Crystal; System; Method; Remark; E_surf [J/m^2]; experimental value
zinc blende GaAs (110); 16.3 Å thick layer; revPBE+D3; doubtful: it includes the strain energy of another functional's geometry; 0.85; surface energy = 0.86 J/m² (zinc-blende, (110) face)